Calculated properties

According to DFT (r2SCAN), Sc4Ni7Ge6 in Im-3m has a reflectivity at 450 nm of 46 %, a reflectivity at 550 nm of 50 %, a reflectivity at 633 nm of 54 % and a reflectivity at 650 nm of 57 %.

At the DFT (r2SCAN) level, Er4Os7Ge6 in Im-3m shows a reflectivity at 450 nm of 43 %, a reflectivity at 550 nm of 46 %, a reflectivity at 633 nm of 46 % and a reflectivity at 650 nm of 49 %.

At the DFT (r2SCAN) level, Fe4Co in C2/m shows a reflectivity at 450 nm of 51 %, a reflectivity at 550 nm of 53 %, a reflectivity at 633 nm of 57 % and a reflectivity at 650 nm of 58 %.

At the DFT (r2SCAN) level, NiPdCu2 in P4/mmm shows a reflectivity at 450 nm of 59 %, a reflectivity at 550 nm of 64 %, a reflectivity at 633 nm of 68 % and a reflectivity at 650 nm of 68 %.

At the DFT (r2SCAN) level, V5MnRu2 in I4/mmm shows a reflectivity at 450 nm of 61 %, a reflectivity at 550 nm of 63 %, a reflectivity at 633 nm of 64 % and a reflectivity at 650 nm of 64 %.

At the DFT (r2SCAN) level, Pd4PtCu5 in P4/mmm shows a reflectivity at 450 nm of 57 %, a reflectivity at 550 nm of 61 %, a reflectivity at 633 nm of 63 % and a reflectivity at 650 nm of 63 %.

According to DFT (r2SCAN), Nb3W2Mo2 in R-3m has a reflectivity at 450 nm of 58 %, a reflectivity at 550 nm of 58 %, a reflectivity at 633 nm of 61 % and a reflectivity at 650 nm of 62 %.

At the DFT (r2SCAN) level, Pd2CuAu in P4/mmm shows a reflectivity at 450 nm of 55 %, a reflectivity at 550 nm of 60 %, a reflectivity at 633 nm of 64 % and a reflectivity at 650 nm of 64 %.

According to DFT (r2SCAN), NiIr2Ga3 in P4/mmm has a reflectivity at 450 nm of 41 %, a reflectivity at 550 nm of 45 %, a reflectivity at 633 nm of 52 % and a reflectivity at 650 nm of 53 %.

According to DFT (r2SCAN), LaRh6Ge3As in P-6m2 has a reflectivity at 450 nm of 52 %, a reflectivity at 550 nm of 50 %, a reflectivity at 633 nm of 54 % and a reflectivity at 650 nm of 54 %.

According to DFT (r2SCAN), Y4PS3 in Cmmm has a reflectivity at 450 nm of 8 %, a reflectivity at 550 nm of 43 %, a reflectivity at 633 nm of 76 % and a reflectivity at 650 nm of 79 %.

According to DFT (r2SCAN), HfTi2S in Cmcm has a reflectivity at 450 nm of 48 %, a reflectivity at 550 nm of 51 %, a reflectivity at 633 nm of 52 % and a reflectivity at 650 nm of 53 %.

According to DFT (r2SCAN), SrMgInSn2 in I-4m2 has a reflectivity at 450 nm of 57 %, a reflectivity at 550 nm of 55 %, a reflectivity at 633 nm of 53 % and a reflectivity at 650 nm of 53 %.

According to DFT (r2SCAN), NbMn2B4 in Immm has a reflectivity at 450 nm of 49 %, a reflectivity at 550 nm of 53 %, a reflectivity at 633 nm of 56 % and a reflectivity at 650 nm of 56 %.

According to DFT (r2SCAN), Ca19Ag8N7 in Fm-3m has a reflectivity at 450 nm of 32 %, a reflectivity at 550 nm of 44 %, a reflectivity at 633 nm of 54 % and a reflectivity at 650 nm of 52 %.

At the r2SCAN+rVV10 level, K6InS4 in P63mc shows a reflectivity at 450 nm of 9 %, a reflectivity at 550 nm of 7 %, a reflectivity at 633 nm of 6 % and a reflectivity at 650 nm of 6 %.

According to r2SCAN+rVV10, K2TlAs in Pbcm has a reflectivity at 450 nm of 36 %, a reflectivity at 550 nm of 36 %, a reflectivity at 633 nm of 32 % and a reflectivity at 650 nm of 32 %.

At the DFT (r2SCAN) level, SrPdCuAl in R3m shows a reflectivity at 450 nm of 52 %, a reflectivity at 550 nm of 62 %, a reflectivity at 633 nm of 69 % and a reflectivity at 650 nm of 70 %.

At the r2SCAN+rVV10 level, In6SnBi2 in Amm2 shows a reflectivity at 450 nm of 76 %, a reflectivity at 550 nm of 76 %, a reflectivity at 633 nm of 76 % and a reflectivity at 650 nm of 76 %.

According to DFT (r2SCAN), TbCu2In in Fm-3m has a reflectivity at 450 nm of 42 %, a reflectivity at 550 nm of 52 %, a reflectivity at 633 nm of 46 % and a reflectivity at 650 nm of 46 %.

At the DFT (r2SCAN) level, ZrNb2Mo in Immm shows a reflectivity at 450 nm of 54 %, a reflectivity at 550 nm of 57 %, a reflectivity at 633 nm of 61 % and a reflectivity at 650 nm of 61 %.

At the DFT (r2SCAN) level, Rh3PdGe2 in Pmc21 shows a reflectivity at 450 nm of 50 %, a reflectivity at 550 nm of 54 %, a reflectivity at 633 nm of 57 % and a reflectivity at 650 nm of 57 %.

At the DFT (r2SCAN) level, Mg6ZnIn2 in P42/mnm shows a reflectivity at 450 nm of 86 %, a reflectivity at 550 nm of 86 %, a reflectivity at 633 nm of 86 % and a reflectivity at 650 nm of 86 %.

According to DFT (r2SCAN), ScAu3Al2 in P63/mmc has a reflectivity at 450 nm of 55 %, a reflectivity at 550 nm of 58 %, a reflectivity at 633 nm of 59 % and a reflectivity at 650 nm of 59 %.